When Sr3Sc2O5S in P4/mmm is calculated with GGA-PBEsol, the lowest optical phonon frequency at Γ (imaginary shown as negative) is 17.01 cm-1, the direction-averaged optical dielectric constant is 4.654, the static refractive index n(0) averaged over directions is 2.157 and the double refraction (ne − no) is -0.012.
We ran LDA on La2AsS in P4/mmm (remark: without LO-TO splitting) and found that its highest-frequency Γ mode without LO–TO splitting is 232 cm-1.